Computed values

1. the reaction Ru(C6H6)(chd)* → Ru(cyclo[CCHCHCHCHCH])(chd)* + H* on Al-terminated RuAl(100) precovered with 6.2 CH3 per nm², 1.61 nm² cell, chd: 1,3-cyclohexadiene: rev-vdW-DF2 (remark: this method missed its lab check on clean surfaces' barriers; the barrier may be too high, as the path starts above the reactants' lowest state) E_a from the adsorbed reactant 2.22 eV, transition-state energy referenced to the vapour-phase reactant 1.44 eV